Task: estimate the PET-MAD-S 1.6 (machine-learned potential) result for Mo₂O₂ICl₇ (P1) (remark: doubtful: it includes the strain energy of another functional's geometry).
Answer: excess enthalpy over a mechanical mixture of I4 MoOCl₄ and I4 MoOI₄ 1.545 meV per atom

Q: What does HSE06 hybrid DFT give for a (100)-oriented surface of YFePdSi₂ (I-4m2) (9.9 Å slab) (remark: doubtful)?
A: The work function is 4.23 eV.

Task: estimate the rSCAN result for a (100)-oriented surface of BaGaAl (P4/nmm) (11.1 Å slab).
Answer: work function 2.78 eV

Q: What does r2SCAN meta-GGA give for a neutral Mn-on-Co antisite in Co2Mn3O8 (C2/m) (26-atom cell)?
A: The net spin magnetic moment per cell is 4 Bohr magnetons and the highest spin moment of any atom is 3.962 Bohr magnetons.